Computed values

compound & symmetry & system & method & remark & result \\
\hline
monoclinic LiMgFeO$_3$ & C2, #5 & substitutional Co on the Fe site (Co$_\text{Fe}$), 1 of 8 replaced & DFT-r2SCAN & - & net spin magnetic moment per cell 1 Bohr magnetons; max. atomic spin moment m$_s$ 3.995 Bohr magnetons \\
SrTa2O6 & P-31m & (11-20) surface, 10.6 Å film & DFT-PBEsol & - & CBM depth below vacuum 3.49 eV \\
trigonal ordered Sn$_{0.5}$Ge$_{1.5}$C & P3m1, #156 & neutral missing Ge atom (v$_\text{Ge}$) (site 1 of 3), 24-atom simulation cell, with respect to the elemental phases & DFT-HSE06 & doubtful: it includes the strain energy of another functional's geometry & ΔE$_f$ 0.90 eV \\
RhCu4Zn5 & P4/mmm & (101) surface, 8.7 Å film & DFT-r2SCAN & - & DOS within ~0.2 eV of E$_F$ 0.352 states/eV per atom \\
cubic Be$_3$ZnSe$_4$ & P-43m, #215 & - & DFT (LDA) & - & calculated largest energy gap near the Fermi level 2.765 eV; calculated energy gap between occupied and unoccupied states 2.765 eV \\
γ2-Mn$_5$Al$_8$ & R3m, #160 & substitutional Ti on the Al site (Ti$_\text{Al}$) (next to 8 Al and 3 Mn), 1 of 16 replaced & DFT-PBEsol & - & DOS within ~0.4 eV of E$_F$ 0.661 states/eV per atom; spin polarisation of the electronic states near the Fermi level -5.53 %; net spin magnetic moment per cell 1.432 Bohr magnetons; max. atomic spin moment m$_s$ 1.046 Bohr magnetons \\
S$_8$Ta$_2$VW & P3m1 & neutral missing S atom (site 1 of 8), 36-atom supercell, referenced to the pure elements & MACE-MPA-0 (machine-learned potential) & doubtful: it includes the strain energy of another functional's geometry & ΔE$_f$ 2.43 eV \\
GeSbTe$_3$ & - & two-dimensional crystal & DFT (LDA) & - & work function 5.12 eV \\
Hg2SSe & I-42d & - & TM & - & E$_f$ -0.12 eV atom⁻¹ \\
tetragonal V$_2$WSi$_2$ (100) surface & P4/mbm, #127 & t$_{film}$ = 12.9 Å & DFT-r2SCAN & - & DOS within ~0.2 eV of E$_F$ 0.636 states/eV per atom \\
orthorhombic ordered Cd$_{0.5}$Hg$_{0.5}$S$_{0.5}$Te$_{0.5}$ & I2$_1$2$_1$2$_1$, #24 & - & DFT-HSE06 & - & calculated largest energy gap near the Fermi level 0.667 eV; calculated energy gap between occupied and unoccupied states 0.667 eV \\
monoclinic LuBiO$_4$ (001) surface & P2$_1$/c, #14 & t$_{film}$ = 7.6 Å & DFT-r2SCAN & - & surface energy σ 1.26 J/m2 \\
monoclinic ordered Ge$_{0.5}$Si$_3$Sn$_{0.5}$C$_3$ & Cm, #8 & neutral missing Si atom (v$_\text{Si}$) (site 4 of 6), 42-site supercell & DFT-HSE06 & - & DOS within ~0.4 eV of E$_F$ 0.159 states/eV per atom \\
tetragonal AgBO$_2$ & I-42d, #122 & - & DFT-r2SCAN & - & unit-cell parameter a 4.671 Å; cell length c 6.761 Å; calculated density 6.785 g cm⁻³; average nearest-neighbour interatomic distance 1.725 Å; shortest interatomic distance 1.500 Å \\
(110)-oriented H$_6$K$_2$Mn surface & Fm$\bar{3}$m & 8.6 Å thick film & r²SCAN+rVV10 & - & CBM depth below vacuum 2.90 eV \\
In3Ga3P2As4 & P1 & Si substituting for As (site 3 of 4), 1 in 8 & r²SCAN+D3(BJ) & - & energy of substitution 1.62 eV \\
tetragonal Sc$_2$RuPd & P4/mmm, #123 & - & DFT-PBEsol & - & E$_f$ -0.80 eV atom⁻¹ \\
In2S2Te & I41md & - & HSE12 & - & calculated largest energy gap near the Fermi level 2.774 eV; calculated energy gap between occupied and unoccupied states 2.774 eV \\
tetragonal HfTaSi (001) surface & I4/mmm, #139 & t$_{film}$ = 21.7 Å & r²SCAN+rVV10 & - & DOS within ~0.2 eV of E$_F$ 0.504 states/eV per atom \\
Hf2FeIr2CuGa2 & P-4m2 & - & MACE-MPA-0 (machine-learned potential) & - & G$_{Hill}$ 43.47 GPa; Hill Young's modulus E$_H$ 120.3 GPa; c$_{11}$ 261.3 GPa; c$_{12}$ 103.0 GPa; c$_{13}$ 158.4 GPa; c$_{33}$ 188.3 GPa \\
monoclinic Ta$_2$Mo$_3$S$_5$Se$_5$ & Cm, #8 & two-dimensional crystal, 1L & HSE06+D3(BJ) & - & calculated energy gap 0.00 eV \\
orthorhombic ordered Cd$_{0.25}$Zn$_{0.75}$Se & Pmm2, #25 & - & DFT-r2SCAN & - & unit-cell parameter a 4.070 Å; lattice constant b 8.188 Å; cell length c 5.793 Å \\
tetragonal LiAgSO$_4$ & I-4, #82 & - & DFT-HSE06 & - & unit-cell parameter a 5.113 Å; cell length c 7.571 Å; calculated density 3.539 g cm⁻³; average nearest-neighbour interatomic distance 1.676 Å; shortest interatomic distance 1.471 Å \\
ZrS$_2$ & - & (001)-oriented slab, roughly 13 angstroms thick & DFT-r2SCAN & - & ionization potential (IP) 6.05 eV \\